Simulation summary

* the gas-phase reaction Li(C5Me5) → Li + C5Me5: a collision-limit estimate on ωB97M(2)//PBE0-D3(BJ) (remark: not checked against measurements) log10 of an upper bound on the high-pressure rate constant in s⁻¹ (200 °C) -16.6, log10 of an upper bound on the high-pressure rate constant in s⁻¹ (300 °C) -10.8, log10 of an upper bound on the high-pressure rate constant in s⁻¹ (400 °C) -6.6
* GaP, Zn_Ga–O_P center, net charge -1, electron spin 1/2, roughly Cs local symmetry: PBEsol on HSE06 geometries (remark: this charge is never the stable one) net spin on all the Ga atoms 0.53 electrons, net spin on all the O atoms 0.10 electrons, net spin on all the P atoms 0.34 electrons, net spin on all the Zn atoms 0.02 electrons
* fluorinated monoclinic HfO2(001) surface with 7.6 bridging F atoms per nm², F atom (bonded to Cl, and to Hf of the surface) of intact adsorbed ClF3, surface coverage 0.95 nm⁻²: PBEsol ΔSCF on r2SCAN+rVV10 geometries (remark: its lab check passed, but had no case like this; one of several forms of this termination; the surface is metastable, as it has a lower form; at best metastable, as a reacted form is lower; less sure, as electrons probably drifted into a level that the hole pulls down) core-level F 1s binding energy (from the vacuum level of the adsorbate-free surface, calibrated to one measured line) 691.59 eV
* zinc-blende InP [F-43m], As on In's site, net spin 0 μB at charge +2 and 1 μB at charge +1: r2SCAN mass-weighted displacement ΔQ between the charge states (+2/+1) 1.81 amu^½ Å, largest displacement of an atom between the charge states (+2/+1) 0.10 Å
* ZnSe [F-43m], Zn vacancy at the Se-core 30° Shockley partial, Burgers vector 1/6⟨112⟩, line direction ⟨110⟩, glide plane (111), lowest-energy core found, one defect per 16.0 Å of line: r2SCAN (remark: this method missed its lab check in Si; the core shifts or is rebuilt, so it depends on the defects' spacing) binding energy to the dislocation (positive if they attract, Fermi level at mid-gap, charge 0 at the core and -2 in the bulk) 0.48 eV, binding energy to the dislocation (positive if they attract, charge 0) 1.73 eV, binding energy to the dislocation (positive if they attract, charge -1) 0.23 eV, binding energy to the dislocation (positive if they attract, charge -2) -0.36 eV
* monoclinic ZrO2 [P21/c], F on O's site next to Y on Zr's site, in its lowest form at each charge: HSE06 (remark: the supercell may bias an open shell's anisotropy; unreliable, as a carrier is only weakly bound; not checked against measurements) lowest principal value of the elastic dipole (positive if it expands the crystal) (charge -1, Fermi level at the valence band top) 7.3 eV, middle principal value of the elastic dipole (positive if it expands the crystal) (charge -1, Fermi level at the valence band top) 8.8 eV, highest principal value of the elastic dipole (positive if it expands the crystal) (charge -1, Fermi level at the valence band top) 13.5 eV
* amorphous Ga-Zn-O with Ga:Zn = 1:5, O atom (neighbours Zn at 1.97 Å (which has 4 O), Zn at 1.97 Å (5 O), Zn at 1.98 Å (4 O), Zn at 2.05 Å (5 O); 2.53 Å from the defect) at interstitial H (charge -1; as H on metal; nearest metals Zn at 1.6 Å, Zn at 1.7 Å, Zn at 2.7 Å, Zn at 2.9 Å and Zn at 3.0 Å): LAK on r2SCAN geometries (remark: such values missed their lab check; a learned potential made the glass; usually not the lowest form at this charge; includes a lasting rearrangement of the glass) quadrupole coupling C_Q of ¹⁷O 2.85 MHz, field-gradient asymmetry η 0.57
* the reaction CH3CH2OH* + F* → CH3CH2O* + HF* on Ru(0001) precovered with 11.8 F per nm², 1.02 nm² cell: rev-vdW-DF2 (remark: this method missed its lab check on clean surfaces' barriers; an adsorbed state may be short-lived) reverse activation barrier from the separately adsorbed products 1.39 eV
* MgO, Hg_Mg, charge +1, spin 1/2, about D4h symmetry, nucleus: Mg with 6 O at 2.05 to 2.10 Å, 4.26 Å from the atom with the most spin, mean of 4 alike: PBEsol on HSE06 geometries quadrupole coupling eQVzz/h of ²⁵Mg 0.67 MHz, net spin on the atom (in its Voronoi cell) 0.007 electrons
* elementary step SiH3N(C(CH3)(NCH(CH3)2))(CH(CH3)2)* → SiH2N(C(CH3)(NCH(CH3)2))(CH(CH3)2)* + H* over Cu(111): optB88-vdW//rev-vdW-DF2 (remark: the same calculation in rev-vdW-DF2 missed its lab check) energy of the transition state relative to the gas-phase reactant -0.83 eV
* dissociation of adsorbed CH3CH2C(O)CHCCCH into adsorbed CH2CH2C(O)CHCCCH and H on Ir(100): r2SCAN+rVV10//rev-vdW-DF2 (remark: not checked against measurements) reaction energy (each species adsorbed separately) -0.54 eV
* Si diffusion along the coincidence interface of Cu(111) with bcc Ta(110), heterointerface cell of 14:10 surface cells at 10.2°, Ta lattice strained to fit by 3.1% and -2.7%: r2SCAN (remark: this method missed its lab check; an idealized interface) migration barrier of the Si interstitial or interstitialcy (along [-101]) 0.79 eV, migration barrier of the Si interstitial or interstitialcy (along [1-21]) 0.79 eV